crystal; theory; remark; result
83SiO2-10.5P2O5-6.4Li2O glass (mol%); r²SCAN with HSE06's shift; a learned potential made the glass; "computed band gap energy by the Tauc method 7.64 eV; refractive index at a wavelength of 633 nm 1.472"
49.4SnO2-23.5Ga2O3-27.2ZnO glass (mol%); r²SCAN with HSE06's shift; a learned potential made the glass; "computed band gap energy by the Tauc method 2.50 eV; refractive index at a wavelength of 633 nm 1.986"
amorphous Ta44Si37Hf19 oxide; DFT (r2SCAN); a learned potential made the glass; dielectric constant κ (static) 10.4
amorphous Hf27Ta27Zr24La22 oxide; DFT (r2SCAN); a learned potential made the glass; dielectric constant κ (static) 22.0
Si0.75Zr0.25O1.607N0.262 glass; DFT (r2SCAN); a learned potential made the glass; dielectric constant κ (static) 7.09
As43Sb18Se39 glass; r²SCAN+rVV10; a learned potential made the glass; "mass per unit volume 4.941 g/cc; Young's modulus (Y) 20.3 GPa; average CN 2.66; bond length averaged over all bonds 2.546 Å; formation energy per atom -0.0260 eV per atom"
68.1In2O3-21.8GeO2-10.1ZnO glass (mol%); r²SCAN+rVV10; a learned potential made the glass; "mass per unit volume 6.525 g/cc; Young's modulus (Y) 102 GPa; ⟨CN_cation⟩ 5.38; bond length averaged over all bonds 2.110 Å; formation energy per atom -1.76 eV per atom"
As45Se35S20 glass; r²SCAN with HSE06's shift; "a learned potential made the glass; this method failed a lab check: Tauc gap, between like materials"; computed band gap energy by the Tauc method 1.64 eV
amorphous Hf84Al16 oxide; DFT (r2SCAN); a learned potential made the glass; dielectric constant κ (static) 17.0
Ge44Si14Te24Se18 glass; DFT (r2SCAN); a learned potential made the glass; dielectric constant κ (static) 19.7
Ge40As22Se38 glass; r²SCAN with HSE06's shift; "a learned potential made the glass; this method failed a lab check: Tauc gap, between like materials"; computed band gap energy by the Tauc method 0.796 eV
amorphous As50P7Sb5Se38; r²SCAN+rVV10; a learned potential made the glass; "mass per unit volume 4.541 g/cc; Young's modulus (Y) 19.1 GPa; average CN 2.64; bond length averaged over all bonds 2.458 Å; formation energy per atom 0.0230 eV per atom"
amorphous Hf67Al28Zr5 oxynitride with 31% N; DFT (r2SCAN); a learned potential made the glass; dielectric constant κ (static) 17.8
Si63H37 glass (ρ = 1.832 g/cm³); r²SCAN with HSE06's shift; "a learned potential made the glass; this method failed a lab check: refractive index"; refractive index at a wavelength of 633 nm 3.113
43.9Al2O3-46ZrO2-10.1SiO2 glass (mol%); r²SCAN+rVV10; a learned potential made the glass; "mass per unit volume 3.905 g/cc; Young's modulus (Y) 134 GPa; ⟨CN_cation⟩ 5.11; bond length averaged over all bonds 1.927 Å; formation energy per atom -3.33 eV per atom"
glassy Fe60Ti10W10B20; DFT (r2SCAN); a learned potential made the glass; "mass per unit volume 8.553 g/cc; average CN 12.1; bond length averaged over all bonds 2.530 Å; formation energy per atom 0.0343 eV per atom"